formula	symmetry	system	functional	remark	result	experiment
tetragonal KCo₄F₁₃	I4̄	-	PBE+U	-	largest local magnetic moment (spin contribution) 3.190 μB	-
monoclinic KLiMn₃O₆	C2	-	LDA	doubtful: the run may have ended in a false, metastable or unconverged electronic or spin state	largest local magnetic moment (spin contribution) 3.437 μB	-
cubic La₆V₂₃C	Fm3̄m	-	PBE	-	largest local magnetic moment (spin contribution) 0.000 μB	-
Zr₂MoTiSe₈	-	two-dimensional (2D) nanosheet	HSE06	-	largest local magnetic moment (spin contribution) 0.445 μB	-
rhombohedral P₂MnFeO₆	R3m	-	revPBE	-	largest local magnetic moment (spin contribution) 4.029 μB	-
hexagonal Sr₃CaV₂O₉	P6̄2c	-	r2SCAN	-	largest local magnetic moment (spin contribution) 0.000 μB	-
tetragonal Sr₂MnO₄	I4/mmm	-	PBEsol	not the ground state	largest local magnetic moment (spin contribution) 2.595 μB	ordered moment 2.42 μB (K2NiF4 type, for Mn, along c, neutron diffraction)
CsCoHfF7	Cmcm	-	r2SCAN	-	largest local magnetic moment (spin contribution) 2.780 μB	-
monoclinic Cu₂NiF₅	C2/c	-	r2SCAN	-	largest local magnetic moment (spin contribution) 1.750 μB	-
monoclinic CoFeTiO₅	Cm	-	r2SCAN	-	largest local magnetic moment (spin contribution) 3.693 μB	-
monoclinic HCrO₂	Pm	+1.2% uniaxial strain along [001]	RPBE	-	largest local magnetic moment (spin contribution) 2.732 μB	-
trigonal CsVMo₂O₈	P3̄m1	-	PW91	-	largest local magnetic moment (spin contribution) 1.573 μB	-
orthorhombic Cr₃Mn₃Ag₄O₁₂	F222	-	PBE+U	-	largest local magnetic moment (spin contribution) 4.400 μB	-
monoclinic CdNiSi₂O₆	C2/c	-	PBEsol	-	largest local magnetic moment (spin contribution) 1.653 μB	-
rhombohedral NiBrI	R3m	-	LDA	-	largest local magnetic moment (spin contribution) 1.206 μB	-
MnSb₂Se₂Te₂	-	two-dimensional (2D) nanosheet	WC	-	largest local magnetic moment (spin contribution) 3.973 μB	-
orthorhombic ZrFeP	Pnma	-	PBE	-	largest local magnetic moment (spin contribution) 0.000 μB	-
rhombohedral PtNi₃	R3̄m	spins alternating (11-20) planes	PBEsol	-	largest local magnetic moment (spin contribution) 0.147 μB; ΔE relative to the ferromagnetic (FM) start 49.69 meV per Ni atom	-
rhombohedral NiO	R3̄m	-	PW91	-	largest local magnetic moment (spin contribution) 1.359 μB	ordered moment 1.8 μB (NaCl type, rhombohedrally distorted, for Ni)
Ag2MnSnS4	I-42m	+1% biaxial strain in the (001) plane	revPBE	-	largest local magnetic moment (spin contribution) 4.080 μB	-
Na2Fe2O3F2	C2/m	-	PBE+U	-	largest local magnetic moment (spin contribution) 4.180 μB	-
FeCoGeSi	P21	-	rSCAN	-	largest local magnetic moment (spin contribution) 0.966 μB	-
orthorhombic Ca₂LaMn₃O₇	Pmmm	-	PBE+U	-	largest local magnetic moment (spin contribution) 4.230 μB	-
trigonal Mo₂ReS₆	P3m1	at 1.5 GPa	PBE+D3(BJ)	doubtful	largest local magnetic moment (spin contribution) 0.000 μB	-